Calculations on BeHg2Te4Zn (#160) (+1.2% biaxial strain in the (10-10) plane) with r2SCAN yield an energy relative to the unstrained cell of 2.164 meV/atom and a mean in-plane stress, positive in tension of 0.945 GPa.

Calculations on BeO2 (#205) (+1% biaxial strain in the (001) plane) with rMS-RPBEl yield an energy relative to the unstrained cell of 1.141 meV/atom and a mean in-plane stress, positive in tension of 3.141 GPa.

With PET-OMat-S (machine-learned potential), we obtain for La2NiZn (Amm2) (-1.5% biaxial strain in the (001) plane) an energy relative to the unstrained cell of 2.045 meV/atom and a mean in-plane stress, positive in tension of -0.855 GPa.

With r2SCAN, we obtain for Al4GaN5 (#87) (+1.5% uniaxial strain along [001], other dimensions held) an energy relative to the unstrained cell of 2.376 meV/atom and a uniaxial stress, positive in tension of 6.183 GPa.

Calculations on Hf2PtS5Se (#156) (+1% uniaxial strain along [1-100]) with r²SCAN+D3(BJ)-ATM yield an energy relative to the unstrained cell of 1.001 meV/atom and a uniaxial stress, positive in tension of 1.483 GPa.

Calculations on BaNiO3 (#186) (+2.4% uniaxial strain along [1-100]) with r2SCAN (remark: doubtful) yield an energy relative to the unstrained cell of 3.250 meV/atom and a uniaxial stress, positive in tension of 3.217 GPa.

With optB88-vdW, we obtain for CdI2-type S2Si (-1% uniaxial strain along [11-20]) an energy relative to the unstrained cell of 1.144 meV/atom and a uniaxial stress, positive in tension of -1.908 GPa.

With r²SCAN+SOC, we obtain for O4Sc2Sr (#40) (-0.5% biaxial strain in the (010) plane) an energy relative to the unstrained cell of 0.262 meV/atom and a mean in-plane stress, positive in tension of -0.492 GPa.

With r²SCAN+D3(BJ), we obtain for Hf2S2Se4Sn (#156) (+2% uniaxial strain along [11-20], other dimensions held) an energy relative to the unstrained cell of 3.816 meV/atom and a uniaxial stress, positive in tension of 2.434 GPa.

With BLYP+D3, we obtain for HgO (P3221) (+1.5% biaxial strain in the (11-20) plane) an energy relative to the unstrained cell of 2.738 meV/atom and a mean in-plane stress, positive in tension of 1.709 GPa.

With HISS, we obtain for Ge5C (P21) (+4.5% uniaxial strain along [010]) (remark: doubtful: it relaxed to a cell whose proportions differ from the given one's by over 8%) an energy relative to the unstrained cell of 10.43 meV/atom and a uniaxial stress, positive in tension of 4.530 GPa.

With r2SCAN, we obtain for Al4NSb3 (#121) (+3% uniaxial strain along [110]) an energy relative to the unstrained cell of 6.560 meV/atom and a uniaxial stress, positive in tension of 2.989 GPa.

Calculations on CaMg2Sb2 (P-3m1) (+0.5% uniaxial strain along [11-20]) with SG4 yield an energy relative to the unstrained cell of 0.136 meV/atom and a uniaxial stress, positive in tension of 0.329 GPa.

Calculations on F6In2MnZn (#225) (-1% biaxial strain in the (110) plane) with MACE-MPA-0 (machine-learned potential) yield an energy relative to the unstrained cell of 1.054 meV/atom and a mean in-plane stress, positive in tension of -1.104 GPa.

Calculations on cubic Na3Sb (+1.5% biaxial strain in the (001) plane) with PBEsol yield an energy relative to the unstrained cell of 0.564 meV/atom and a mean in-plane stress, positive in tension of 0.238 GPa.

Calculations on AlN2Sc (#12) (+1.5% biaxial strain in the (100) plane) with PBEsol yield an energy relative to the unstrained cell of 7.276 meV/atom and a mean in-plane stress, positive in tension of 7.685 GPa.

Calculations on OS5SrTa2 (#8) (+1% uniaxial strain along [001]) with r2SCAN yield an energy relative to the unstrained cell of 0.276 meV/atom and a uniaxial stress, positive in tension of 0.401 GPa.

Calculations on AgAlS2 (#156) (-3% biaxial strain in the (0001) plane) with PET-MAD-S 1.6 (machine-learned potential) yield an energy relative to the unstrained cell of 17.52 meV/atom and a mean in-plane stress, positive in tension of -5.423 GPa.

With r²SCAN+D4, we obtain for In2Ga2SSe3 (Pm) (-3% biaxial strain in the (001) plane) an energy relative to the unstrained cell of 16.22 meV/atom and a mean in-plane stress, positive in tension of -3.445 GPa.

Calculations on L10 AlMn (-0.8% biaxial strain in the (110) plane) with SevenNet-l3i5 (machine-learned potential) yield an energy relative to the unstrained cell of 0.950 meV/atom and a mean in-plane stress, positive in tension of -1.457 GPa.

With OFR2, we obtain for CdF6Pb (#148) (-1.5% biaxial strain in the (0001) plane) an energy relative to the unstrained cell of 0.946 meV/atom and a mean in-plane stress, positive in tension of -0.418 GPa.

With r2SCAN, we obtain for Al2GaNP2 (#156) (+0.5% biaxial strain in the (0001) plane) an energy relative to the unstrained cell of 0.557 meV/atom and a mean in-plane stress, positive in tension of 1.116 GPa.

Calculations on Rb2Ca2SbBi (P4mm) (-3% uniaxial strain along [100]) with r2SCAN yield an energy relative to the unstrained cell of 3.985 meV/atom and a uniaxial stress, positive in tension of -1.009 GPa.

With r²SCAN+D3(BJ), we obtain for Zr3Ti3Te4 (Amm2) (+2% uniaxial strain along [100]) an energy relative to the unstrained cell of 5.387 meV/atom and a uniaxial stress, positive in tension of 3.537 GPa.